Ru-for-Si substitution at the (110) twin interface in MnP-type NiSi, substituting for Si 0.2 Å from the boundary plane, one solute atom per 0.68 nm²; r2SCAN meta-GGA (remark: not checked against measurements; the solute relaxes over 1 Å off that site); segregation energy from a substitutional site in bulk NiSi (negative if bound): -0.82 eV